At the HSE06 hybrid DFT level, the ordered Rb₀.₂K₀.₈F (100) surface (space group C2/m) (11.0 Å film) shows a theoretical smallest direct gap of 5.568 eV. At the HSE06 hybrid DFT level, B₄P₃Sb (space group I4̄2m) shows a hole mass (harmonic mean over directions) of 0.272 m_e. According to DFT-LDA, Ta2MoGe2Si4 (space group C2) has a density of states within about 0.2 eV of the Fermi level of 0.330 states/eV per atom. At the r2SCAN meta-GGA level, Ba₂Y₂Te₃SeH₂ (space group Fmmm) shows a theoretical band gap of 1.4 eV.